bare Au(111), reaction WF6 → WF5* + F* (dissociative adsorption), 1.16 nm² cell by r2SCAN+rVV10 → Bader charge of the reacting Au atom at the transition state -0.20 e, Bader charge of the reacting W atom at the transition state 3.03 e, Bader charge of the reacting F atom at the transition state -0.67 e